r2SCAN+D3(BJ)-ATM+SOC gives Ba4TeSe3 (space group R-3m) a harmonic average of the effective mass of holes over crystal directions of 0.641 mₑ.
BEEF-vdW predicts that Ag4C2S3O3 (space group Pm) (remark: doubtful: it relaxed to a cell whose proportions differ from the given one's by over 8%) has a harmonic average of the effective mass of holes over crystal directions of 1.514 mₑ and a mixing energy relative to Ag2CO3 and Ag2CS3 in the P21/m structure of -28.82 meV/atom.